ωB97X-D3(BJ) predicts that the product complex of the gas-phase protolysis Ru(Me-amd)2(CO)2 + H2O2 → Ru(Me-amd)(OOH)(CO)2 + HMe-amd (singlet; HMe-amd: N,N'-dimethylacetamidine, Me-amd: N,N'-dimethylacetamidinate) has a d(Ru–N) for the bond broken by the reaction of 2.14 Å, a Mayer bond order of the Ru–N bond broken in the reaction of 0.43, a d(H–O) for the bond broken by the reaction of 1.64 Å, a Mayer bond order of the H–O bond broken in the reaction of 0.16, a Ru–O separation for the bond created by the reaction of 2.08 Å and a Mayer bond order for the ruthenium–oxygen bond established in the course of the reaction of 0.58.